Calculated properties

| Formula | Space group | Case | Theory | Remark | Result |
|---|---|---|---|---|---|
| clean Si(100)-p(2×2) with buckled dimers | - | surface Si atom (bonded to H and 3 Si, and to Al of the adsorbate; 0.6 Å below the adsorbate-free surface's top heavy atom) beside reacted AlHMe2 (split into CH4Al (on Si) and CH3 (on Si)), 0.85 nm⁻² coverage | PBEsol ΔSCF on r2SCAN+rVV10 geometries | its lab check passed, but had no case like this; other products may be lower | Si 2p3/2 binding energy (referenced to the vacuum level of the adsorbate-free surface, calibrated to one measured line) 104.62 eV; Si 2p3/2 binding energy shift relative to the substrate peak 0.28 eV |
| step Ru(CH$_{3}$)* + H* ⟶ CH$_{4}$* + Ru* on the Ru(0001) slab | - | - | optB88-vdW//rev-vdW-DF2 | this method puts whole depositions too far uphill | reaction energy E$_{rxn}$, non-interacting separate adsorbates 0.33 eV |
| amorphous In-Zn mixed oxide with a molar In-to-Zn ratio of 1:3 | - | O atom (bonded to 1 In and 3 Zn; 3.26 Å from the defect) at an O vacancy holding one H (charge +1; as H on metal; the missing O was bonded to 2 In and 2 Zn; nearest metals Zn at 1.8 Å, Zn at 2.3 Å, In at 2.5 Å, In at 2.6 Å and Zn at 2.8 Å) | DFT (r2SCAN) | not checked against measurements; a learned potential made the glass; without the cell's charged background, about 0.2 eV higher per unit of positive charge; with the core hole its sign may differ | initial-state O 1s binding energy relative to the average for oxygen in the defect-free film -0.38 eV; O 1s binding energy shift without final-state effects, relative to the same atom in the absence of the defect 0.14 eV |
| H interstitial in amorphous Ga-Zn-O (Ga:Zn = 1:1) | - | - | HISS | a learned potential made the glass; not checked against measurements | SD over samples of ε(+1/-1) (most stable site for each charge, hydride only at q = -1) 0.20 eV; inter-sample standard deviation of the +1/-1 thermodynamic charge transition level, between the lowest-energy sites of each charge state 0.20 eV |
| molybdenum nitride (Mo$_{2}$N) | I4$_{1}$/amd | vacancy-assisted Ta migration, occupying the Mo lattice site, associated with a missing Mo atom | DFT (r2SCAN) | - | Bader charge on Ta at the saddle point 1.37 e; Ta magnetic moment at the saddle point 0.01 μ_B; relaxation volume at the saddle point 3.0 Å^3; minimum Ta-N distance at the transition state 2.11 Å |
| isolated Mo⁰–Tl⁰ atom pair | - | lowest-energy state found, zero impact parameter, as a function of c.m. collision energy | scalar-relativistic LDA | not checked against measurements; lacks spin-orbit coupling, which matters here | classical turning point at 1 eV 2.120 Å; classical turning point at 3 eV 2.003 Å; classical turning point at 10 eV 1.780 Å; classical turning point at 30 eV 1.537 Å; classical turning point at 100 eV 1.240 Å |
| amorphous InGaZnO4 (cooled at 270 K/ps) | - | O atom (bonded to 1 In, 2 Ga and 1 Zn at 1.92 to 2.15 Å), defect-free, quenched sample 4 | DFT (r2SCAN) | such values missed their lab check; a learned potential made the glass | ¹⁷O C_Q -1.33 MHz; quadrupolar asymmetry parameter η$_{Q}$ 0.55 |
| fluorinated monoclinic ZrO2(-111), with 18.0 F per nm² | - | etch step *ZrF5 + HCl(g) → *ZrF5-Cl + H (on 1 O) (HCl splitting its H-Cl bond), 1.33 nm² cell | r2SCAN+rVV10 | not checked against measurements; a lower path may exist; a surface atom is also pulled from its site; the surface is metastable, as it has a lower form | E$_{act}$ (adsorbed reactants → TS) 1.53 eV; relative TS energy (separated reactants = 0) 1.15 eV; largest energy rise from any state to a later one on the reaction profile (overall barrier) 1.53 eV |
| SiF(ads) layer on HfSi(210) (Si-term., b < c < a) | - | lateral cell area: 1.07 nm² | optB88-vdW//rev-vdW-DF2 | not checked against measurements | integral formation energy per adsorbate at 15.0 nm⁻² coverage, vs. HF(g), SiH$_{4}$(g) and H$_{2}$(g) -0.94 eV |
| aqueous ligand substitution [Ru(OH)$_{4}$(H$_{2}$O)$_{2}$] + H$_{2}$O$_{2}$ → [Ru(HO$_{2}$)(OH)$_{3}$(H$_{2}$O)$_{2}$] + H$_{2}$O | - | ligand, in any protonation state: peroxide | PBE0-D3(BJ)/SMD//B3LYP-D4 with no outer waters | not checked against measurements, and ωB97M-V/SMD's mean absolute error on binding constants is 8.1 log units | log K at 25 °C 5.0 |
| 3C-SiC (F-43m) with Al on 3.7% of the C sites (1.8×10²¹ cm⁻³) | - | periodic array of neutral dopants, at the undoped r2SCAN lattice, no spin-orbit coupling | LAK on r2SCAN geometries | not checked against measurements | E$_{C}$(doped) − E$_{C}$(undoped) with the host cores aligned 0.002 eV; unfolded spectral weight of the conduction band minimum 93 %; Al character of the CBM 4.2 %; E$_{c}$(minority spin) − E$_{c}$(majority spin) 0.031 eV |
| CoSi$_{2}$(001)/Pca2_1-Hf$_{0.5}$Zr$_{0.5}$O$_{2}$(001)/CoSi$_{2}$(001) junction in short circuit with Si termination of both electrodes | - | 10 cation planes thick, ordered alloy, fluorite-type CoSi2 strained to fit the film, abrupt single-domain model, polarization counted from cubic fluorite, at the interface that the polarization points away from | r2SCAN+rVV10 | not checked against measurements; the electrode is strained by up to 5.1% | out-of-plane separation Δz between the film's outermost cations and the electrode's terminating plane 2.85 Å; buckling of the first electrode layer 0.10 Å; net charge of the nearer electrode half by Bader partitioning, normalised to interface area 4.20 e/nm²; average Bader charge of the film's outermost O atoms -1.50 e; greatest out-of-plane protrusion of the film's O atoms past its interfacial cation layer 1.22 Å |
| AlN (wurtzite), Si content 6.25% of cation sites, compensating cation vacancies 2.08% of cation sites | - | (0001) film, biaxial strain ε = 0%, one Al$_{44}$Si$_{3}$N$_{48}$ quasirandom cell, no domain walls | DFT-LDA | the same calculation in r2SCAN+rVV10 missed its lab check | d$_{33}$,f along the film normal 4.63 pm/V |
| Si$_{2}$N$_{2}$O glass | - | one N2 molecule, at one cell's bottleneck, in a ring of 5 Si, 4 N and 1 O atoms, centred 1.04 Å from the nearest atom of the undisturbed glass, closest contact N to O 2.19 Å, at the transition state | r2SCAN+rVV10 | a learned potential made the glass; for the intact gas, which may also react with the glass | Bader charge q$_{mol}$ of the molecule -0.18 e; intramolecular bond length 1.120 Å; maximum displacement magnitude among the glass matrix atoms 1.15 Å; energy cost of deforming the glass 3.25 eV |
| amorphous MoO3 with 4.1 OH per nm² (a model of molybdenum's native oxide), carrying the product of O-H* + MoO2Cl2 → O-MoO2Cl* + HCl | - | reaction MoO2Cl* + H2 → MoHO2* + HCl, slab cell with a surface area of 1.46 nm² | optB88-vdW//r2SCAN+rVV10 | not checked against measurements; one patch of a glass that a learned potential made; the precursor's own reaction is doubtful | reaction energy from the separated reactants to the adsorbed products 0.95 eV; reaction energy between isolated reactants and isolated products 1.31 eV; reaction energy including product desorption, relative to the separated reactants, with the surface annealed 1.14 eV; reaction energy for desorption of the gaseous product 0.36 eV |
| CoAl | Pm-3m | B trapped at a vacancy of Co | DFT (r2SCAN) | not checked against measurements; run without spin, though r2SCAN would give the crystal moments | log₁₀(N$_{vac}$/N$_{host}$) for a trapped B fraction of 0.5 at T = 100 °C -21.2; log₁₀(N$_{vac}$/N$_{host}$) for a trapped B fraction of 0.5 at T = 400 °C -12.2; log₁₀(N$_{vac}$/N$_{host}$) for a trapped B fraction of 0.5 at T = 800 °C -8.0 |
| polar orthorhombic (Pca21) ZrO2 with Ce on 6.25% of the cation sites, with the dopants filling adjacent cation planes in turn, normal to the polar phase's c axis | - | stress-free, Zr30Ce2O64 cell, uniform polarization reversal through the tetragonal structure | DFT (PBEsol) | not checked against measurements | ferroelectric switching barrier 27.9 meV per formula unit; energy offset of the reversed-polarization state from the starting state, without dopant migration 0.0 meV per formula unit; spontaneous polarisation along c, taken as half the switched charge 51.3 μC/cm2 |
| Mg-doped monoclinic Hf$_{0.5}$Zr$_{0.5}$O$_{2}$ (P21/c) with Mg on 9.38% of cation sites and charge-compensating vacancies on 4.69% of O sites | - | σ = 0, single SQS configuration, Zr$_{15}$Hf$_{14}$Mg$_{3}$O$_{61}$ | DFT (r2SCAN) | not checked against measurements | mean electronic dielectric constant 4.49 |
| Ir/Ir(111), single adatom at a B-type step with alternating Ir and Ag edge atoms | - | - | r2SCAN+rVV10 | the adatom is metastable, as it's lower once it enters or rearranges the surface; the added element's arrangement is assumed | distance to the nearest Ir atom at the step's foot 2.46 Å; Bader partial charge at the base of the step -0.10 e; magnitude of the Hirshfeld spin moment at the step's foot 0.23 μ_B |
| amorphous In-Ga-Zn oxide (In:Ga:Zn = 1:2:1) | - | Zn atom (neighbours O at 1.90, 1.94 and 2.00 Å; nearest metal Ga at 2.85 Å; 1.85 Å from the defect) with the most spin in its sphere at an O vacancy (charge +1; the missing O was bonded to 1 Ga and 3 Zn; nearest metals Zn at 1.8 Å, Zn at 1.8 Å, Zn at 2.1 Å, Ga at 2.7 Å and In at 3.5 Å) | DFT (r2SCAN) | a learned potential made the glass; it may ionize in a larger cell; this form is never the stable one in HSE06 | spin-up minus spin-down s-electron count in the atomic PAW sphere 0.055 electrons; p spin population ρ$_{p}$ inside the atom's PAW sphere 0.046 electrons; atomic d spin population ρ$_{d}$ within the PAW radius 0.009 electrons |
| Ti(CH$_{3}$)Cl$_{3}$(ads) + AlI$_{2}$(ads) → Ti(CH$_{3}$)Cl$_{2}$(ads) + AlClI$_{2}$(ads) on Al-terminated γ-TiAl(110) | - | - | harmonic transition-state theory on optB88-vdW//rev-vdW-DF2 | the same calculation in rev-vdW-DF2 missed its lab check on barriers | log10 of the forward rate constant in s⁻¹ at 200 °C, per site at unit coverages 8.5; log10 of the forward rate constant in s⁻¹ at 300 °C, per site at unit coverages 9.3; log10 of the forward rate constant in s⁻¹ at 400 °C, per site at unit coverages 9.9; log10 of the reverse rate constant in s⁻¹ at 300 °C, per site at unit coverages 12.1 |
| transition state of the gas-phase reaction HN(CH3)2 + Si(OH)3(Si(OH)3) → SiH(OH)3 + Si(OH)3(N(CH3)2) | - | singlet path, step 2 of 2; second reactant: a molecular model of an oxygen vacancy, which is an Si-Si bond; surface modeled: silica | ωB97X-D3(BJ) | - | imag. freq. (abs. value) 441 1/cm; sum of Hirshfeld charges on the atoms of the first reactant 0.22 e |
| the gas-phase ion-pair formation e⁻ + CoI2 → CoI⁺ + I⁻ + e⁻ | - | - | r2SCAN-D4//ωB97X-D3(BJ) | not checked against measurements; an electronic state is unsure | minimum energy thermochemically required for the reaction at 0 K 8.20 eV |
| H-covered Si0.75Ge0.25(001)-2×1, strained to the lattice of Si (−1.0%) | - | reaction Si2H6(g) + H* → SiH3* + SiH4(g) (exchange with a surface group; the molecule's Si atom gives one of its own H atoms to the leaving group, and takes the surface's) at a surface Si atom, 2.36 nm² cell | transition-state theory on RPBE//r2SCAN+rVV10 | not checked against measurements; one random arrangement of the alloy | log10 r (r in s⁻¹ per free site), from the gas phase at 1 Torr and 400 °C -12.5; log10 r (r in s⁻¹ per free site), from the gas phase at 1 Torr and 600 °C -9.0; log10 r (r in s⁻¹ per free site), from the gas phase at 1 Torr and 800 °C -6.8; log10 r (r in s⁻¹ per free site), from the gas phase at 1 Torr and 1000 °C -5.3 |
| Cu | Fm$\bar{3}$m | random distribution of Si on the Cu sublattice, 2.9 defects per 100 lattice sites | DFT (PBEsol) | - | density of states at the Fermi level 0.30 states/(eV atom) |
| α-quartz SiO$_{2}$ | P3$_{2}$21 | Cu$_{Si}$ center, charge -2, spin 1/2, about C2 symmetry, nucleus: Cu with 4 O at 1.87 to 1.93 Å, part of the defect and with the most spin | hybrid DFT (HSE06) | not checked against measurements | C$_{Q}$(⁶³Cu) 129 MHz; electric field gradient asymmetry parameter 0.36 |
| rutile TiO2 with 1 Pb for Ti and 2 interstitial H in 8 formula units | - | lowest arrangement found, stress-free, space group Cm, the ideal rutile cell's axes a ≤ b | DFT (PBEsol) | not checked against measurements; undoped rutile TiO2 comes out much too soft; includes local shifts around the defects | mean Ti polar displacement along the a axis 0.008 Å; mean Ti polar displacement along the b axis 0.024 Å; polar displacement parallel to c averaged over titanium sites 0.000 Å; P$_{ionic}$ from formal oxidation states 2.5 μC/cm2 |
| P42/nmc tetragonal HfO$_{2}$ containing 6.25% silicon on the metal sites | - | coherent with the (111) plane of the polar phase at -3% biaxial strain, in its own most stable orientation, one SQS supercell (Hf$_{30}$Si$_{2}$O$_{64}$) | r2SCAN+rVV10 | the tetragonal cell is distorted, and is tetragonal only on average | volume per cation 33.02 Å^3; average in-plane stress (positive = tensile, negative = compressive) -2.0 GPa |
| rock salt Al0.75Sc0.25N with Y on 12.5% of the cation sites | - | stress-free, one quasi-random Al30Sc12Y6N48 cell | DFT-LDA | the same calculation in HSE06 missed its lab check | computed band gap (counting any defect levels) 0.82 eV |
| dissociation of adsorbed CF$_{2}$C(O)CHC(CF$_{3}$)O into CF$_{3}$CCHC(CF$_{2}$)O* and O* on Al-terminated θ-CuAl$_{2}$(001) | - | - | RPBE//rev-vdW-DF2 | further bonds break past the saddle | barrier height from the adsorbed reactant to the transition state 0.25 eV |
| thermal ALD of Ni2Si on Ni-terminated δ-Ni2Si(100) (axes b < a < c) from Ni(CO)4, then SiH2I2 | - | doses: 10 Pa for 2 s then 100 Pa for 10 s, with 5 s purges | a mean-field microkinetic model on r2SCAN+rVV10//rev-vdW-DF2 (worse than guessing on published processes) | this model missed its lab check; growth from the precursor alone may be false; the model has no sink for the precursor's carbon, so any that stays limits growth; some by-products' volatility is assumed; saturation is unsure, as dense layers rebuild the surface; unlimited, CVD-like growth from an endless supply of gas, off the film's composition, with solid C favoured; the outcome rests on a by-product's vapour pressure, which is very unsure | net GPC (Ni, 300 °C) 160000 atoms/nm²; net GPC (Si, 300 °C) 150000 atoms/nm²; net GPC (Ni, 400 °C) 160000 atoms/nm²; net GPC (Si, 400 °C) 310000 atoms/nm² |
| gaseous W(PF3)⁻ | - | doublet, anion of: (trifluorophosphine)tungsten | ωB97X-D3(BJ) | a ground state's spin is unsure | Hirshfeld charge of the tungsten atom -0.43 e; Hirshfeld charge on the PF3 ligand -0.57 e; Hirshfeld atomic spin population of tungsten 1.04; Hirshfeld spin population on the trifluorophosphine ligand -0.04 |